Computed values

compound & theory & remark & thermodynamic threshold energy at 0 K [eV] \\
\hline
gas-phase dissociative electron attachment e⁻ + RuEt → Ru⁻ + C2H5 & B2GP-PLYP-D3(BJ)//ωB97X-D3(BJ) & not checked against measurements; a species has a lower, rearranged form; an atom's spin-orbit lowering may be too small & 1.23 \\